First-principles data

Crystal	Space group	Method	Eg(rock salt) − Eg(starting phase) at the DFT level [eV]	ΔV/V0 (original phase → B1) [%]
wurtzite LiBr	P63mc	the relaxation of a second structure type (r²SCAN)	0.23	-17.8